Computed values

Task: estimate the WC result for tetragonal KBaI₃ in P4/mbm.
Answer: ΔE_f -1.91 eV/atom

Q: What does PBE give for w-boron nitride in P6₃mc?
A: The ΔE_f is -1.22 eV/atom.
As measured, it has a formation enthalpy of -262 kJ/mol (w-BN (wurtzitic), 298 K, derived from measured w-BN to h-BN transformation enthalpy, differential scanning calorimetry).

Q: What does PBE give for Mg4Zn4S5Se3 in R3m (remark: doubtful: it includes the strain energy of another functional's geometry)?
A: The ΔE_f is -1.00 eV/atom.

Task: estimate the MACE-MPA-0+D3(BJ) (machine-learned potential) result for Al2GeO5 in Pnma.
Answer: ΔE_f -2.72 eV/atom

Task: estimate the PBE result for rhombohedral SrMgI₄ in R3̄m (remark: doubtful: it includes the strain energy of another functional's geometry).
Answer: ΔE_f -1.58 eV/atom

Task: estimate the PBE result for orthorhombic TiTaSiGe in Pmmm.
Answer: ΔE_f -0.32 eV/atom

Task: estimate the PBE result for trigonal Sn₂ZrS₆ in P3̄m1 (remark: doubtful: it includes the strain energy of another functional's geometry).
Answer: ΔE_f -0.76 eV/atom

Q: What does PET-OMAD-S (machine-learned potential) give for tetragonal Mg₅Ge₃H in I4/mcm?
A: The ΔE_f is -0.22 eV/atom.

Q: What does PET-MAD-S 1.6 (machine-learned potential) give for monoclinic In₅AlP₂As₄ in Pm?
A: The ΔE_f is -0.41 eV/atom.

Task: estimate the r²SCAN result for trigonal Ge₂InGaSe₅ in P3m1 (remark: doubtful: it includes the strain energy of another functional's geometry).
Answer: ΔE_f -0.38 eV/atom

Task: estimate the PBEsol result for tetragonal Zr₃TiO₈ in I4̄2m.
Answer: ΔE_f -3.44 eV/atom

Task: estimate the PBE result for trigonal WTa₃Se₆Te₂ in P3m1 (remark: doubtful: it includes the strain energy of another functional's geometry).
Answer: ΔE_f -0.58 eV/atom

Q: What does LDA give for wurtzite SiGe in P6₃mc?
A: The ΔE_f is 0.04 eV/atom.

Q: What does PBE give for HfNbC2 in Fmmm?
A: The ΔE_f is -0.83 eV/atom.

Q: What does PBE give for AgZr2 in I4/mmm?
A: The ΔE_f is -0.12 eV/atom.

Task: estimate the MACE-MPA-0+D3(BJ) (machine-learned potential) result for rhombohedral Zn₃InGaO₆ in R3m.
Answer: ΔE_f -1.59 eV/atom

Task: estimate the PBE+U result for Ca2NiNbO6 in P21/m.
Answer: ΔE_f -2.72 eV/atom

Task: estimate the RPBE result for tetragonal In₅Sn₇ in I4mm (remark: doubtful: it includes the strain energy of another functional's geometry).
Answer: ΔE_f 0.12 eV/atom

Q: What does PET-MAD-S 1.6 (machine-learned potential) give for Zr2As3PS12 in Pm?
A: The ΔE_f is -0.66 eV/atom.

Task: estimate the PET-MAD-S 1.6 (machine-learned potential) result for trigonal B₃NPAs in P3m1.
Answer: ΔE_f -0.10 eV/atom

Task: estimate the PET-MAD-S 1.6 (machine-learned potential) result for B2NSb in R3m.
Answer: ΔE_f 0.74 eV/atom

Task: estimate the PBEsol result for tetragonal TaSbO₅ in I4mm.
Answer: ΔE_f -1.90 eV/atom

Task: estimate the PBEsol result for hexagonal tantalum(IV) carbide (TaC) in P6₃/mmc (started as wurtzite).
Answer: ΔE_f -0.46 eV/atom
Measurements on TaC (phase not stated) find a formation enthalpy of -144.1 kJ/mol (single crystal, 298.15 K, extrapolated to x = 1 from TaC_x data, oxygen bomb calorimetry).

Q: What does PBEsol give for monoclinic ScGaN₂ in C2/m?
A: The ΔE_f is -1.07 eV/atom.